The reaction O-H* + MoCl5 → O-MoCl4* + HCl at a full inhibitor layer of (dimethylamino)dimethyl(octyl)silane (bound by SiMe2(nOct)(NMe2) + H* → SiC10H23* + C2H7N; 2.8 per nm²), less one molecule per cell, on a-SiO2 with a surface OH coverage of 4.1 per nm² (lateral cell area: 1.45 nm²) was studied in r²SCAN+rVV10 (remark: one patch of a glass that a learned potential made; the reference layer relaxed to a lower form; the slab has a lower form), where its reacting H–Cl bond distance at the saddle point equals 1.57 Å, its reacting Mo–O bond distance at the saddle point equals 1.91 Å, its shortest of 3 reacting O–H distances in the TS geometry equals 0.98 Å, its transition-state O···H separation, maximum of 3 reacting pairs equals 1.81 Å and its reacting Mo–Cl bond distance at the saddle point equals 2.63 Å.
Within transition-state theory on r²SCAN+rVV10, the reaction Y(MeCp)3 → C18H20Y* + H* (by C-H scission, on the surface's metal atoms; Y(MeCp)3 = tris(methylcyclopentadienyl)yttrium) at a full inhibitor layer of aniline (bound by aniline → C6H6N* + ½ H2; 4.5 per nm²) on clean TiN(100) surface (at a gas pressure of 10 Pa, in a 1.78 nm² simulation cell) (remark: not checked against measurements; a higher saddle may lie on the way; a product has no bond to the surface, and might desorb; assumes that the H is carried off; from a constrained structure, not a true saddle; other bonds change too; with estimated vibrations) is found to have a log₁₀ of the net reaction rate per surface site (s⁻¹) at 150 °C, side reactions ignored of -32.0, a log₁₀ of the net reaction rate per surface site (s⁻¹) at 250 °C, side reactions ignored of -26.1 and a log₁₀ of the net reaction rate per surface site (s⁻¹) at 350 °C, side reactions ignored of -22.0.
Mo(CO)6 adsorbed on HfO2(-111) (monoclinic, chlorinated, terminal Cl 2.3/nm², bridging Cl 6.9/nm²) (at a gas pressure of 10 Pa, in a 1.31 nm² simulation cell) was studied in transition-state theory on r²SCAN+rVV10 (remark: not checked against measurements; includes the strain of a crowded layer), where its log10(θ) at adsorption-desorption equilibrium for the intact molecule, 250 °C, reactions ignored equals -9.0.
Within r²SCAN+rVV10, the reaction C9H13O3Si* + H2O → SiPh(OMe)3 + OH* at a full inhibitor layer of trimethoxy(phenyl)silane (bound by SiPh(OMe)3 → SiC9H13O3* + ½ H2; 1.3 per nm²) on bare W(110) (1.48 nm² cell) (remark: crowded by its periodic images; some of the layer's molecules broke further as it was packed) is found to have a dTS(H–C) of the bond formed in the reaction of 1.64 Å, a dTS(O–H) of the bond cleaved in the reaction of 1.12 Å, a C-W interatomic distance at the TS geometry (min. of 10 bonds broken in the reaction) of 2.16 Å, a longest carbon–tungsten distance in the transition state among the 10 such bonds broken in the reaction of 2.60 Å, a shorter of the two scissile oxygen–tungsten bond distances at the transition state of 2.28 Å and a longer of the two scissile O–W bond lengths in the TS geometry of 2.81 Å.